PBE0-D3(BJ)//ωB97X-D3(BJ) predicts that the gas-phase dissociative ionization e⁻ + BeF2 → BeF⁺ + F + 2 e⁻ (remark: not checked against measurements) has a 0 K thermochemical limit for the reaction of 16.11 eV.